Simulation summary

According to PBEsol, Si: the Si(001) surface with 1 F, 1 Ge and 1 H added, and 1 Si removed, structure a2f45d has a ΔE vs. initial structure of -3.88 eV.

At the PBEsol level, GaN: GaN with 1 C, 1 O and 1 H added, and 2 Ga and 1 N removed, structure f29b28 shows a ΔE vs. initial structure of -14.81 eV.

According to PBEsol, HfO2: monoclinic HfO2 with 1 C and 4 H added, in charge state +2, structure 317dac has a ΔE vs. initial structure of -3.27 eV.